With HSE, we obtain for substitutional C on the N site next to substitutional Mg on the Al site in wurtzite aluminum nitride (space group P6_3mc) (charge 0, spin 1, about Cs symmetry, nucleus: N with 4 Al at 1.87 to 1.92 Å, 3.11 Å from the atom with the most spin, mean of 2 alike) (remark: the ground state is unsure) a principal component of A(¹⁴N) with the smallest absolute value of 0.19 MHz, a ¹⁴N A-tensor eigenvalue of intermediate magnitude of 0.20 MHz, a ¹⁴N HFC tensor principal value of greatest magnitude of 5.66 MHz and a core-polarization contribution to the ¹⁴N isotropic hyperfine coupling constant of -1.70 MHz.
Calculations on substitutional F on the N site next to substitutional Fe on the Ga site in hexagonal gallium nitride (charge +2, spin 5/2, about Cs symmetry, nucleus: N with 1 Fe at 1.91 Å and 3 Ga at 1.95 to 1.97 Å, 1.91 Å from the atom with the most spin, mean of 2 alike) with HSE yield a principal component of A(¹⁴N) with the smallest absolute value of 3.14 MHz, a ¹⁴N A-tensor eigenvalue of intermediate magnitude of 3.41 MHz, a ¹⁴N HFC tensor principal value of greatest magnitude of 6.29 MHz and a core-polarization contribution to the ¹⁴N isotropic hyperfine coupling constant of -1.89 MHz.